crystal; system; method; remark; result
SiO₂ on (001)-oriented Si with 1.5% compressive biaxial strain applied; "Si atom (bonded to 4 O at 1.61 to 1.62 Å; bonded to the added O; 3.4 Å into the amorphous SiO2 from the interface) at interstitial O (charge -1; spin moment 1 μB; 4.1 Å into the amorphous SiO2 from the interface) in a stack"; PBEsol ΔSCF on HSE06 geometries; "atoms' shifts narrowly missed their lab check; one small model of the interface; includes a wider rearrangement of the stack; atoms move off their sites; a lower structure may be missing; the frozen core made Si's shifts 12% too large in test molecules; not converged with the cell's size"; initial-state term of ΔEB(Si 2p) relative to the same atom in the defect-free model -0.30 eV
HfO₂/SiO₂ bilayer on (001)-oriented Si₀.₇₅Ge₀.₂₅ epitaxially strained to the Si lattice; "Si atom (bonded to 2 H at 1.48 to 1.49 Å, 1 O at 1.64 Å and 1 Ge at 2.38 Å; bonded to the added H; 0.2 Å into the amorphous SiO2 from the Si0.75Ge0.25/SiO2 interface at the channel's lower face) at interstitial H (charge 0; spin moment 1 μB; 1.4 Å into the amorphous SiO2 from the Si0.75Ge0.25/SiO2 interface at the channel's lower face) in a stack"; PBEsol ΔSCF on HSE06 geometries; "atoms' shifts narrowly missed their lab check; one small model of the interface; the alloy is an ordered stand-in; the frozen core made Si's shifts 12% too large in test molecules"; "initial-state term of ΔEB(Si 2p) relative to the same atom in the defect-free model -0.14 eV; final-state component of the Si 2p CLS vs. the same atom in the defect-free cell 0.19 eV"
c-silicon; Te_Si-Se_Si complex, charge 0, atom: Si with 3 Si at 2.33 to 2.34 Å and 1 Te at 2.57 Å, 2.6 Å from the defect; r2SCAN ΔSCF; "such values missed their lab check; one k-point can split like atoms by about 0.3 eV; the frozen core may make Si's shifts 10 to 20% too large"; initial-state term of ΔEB(Si 2p) (defective minus perfect crystal) 0.57 eV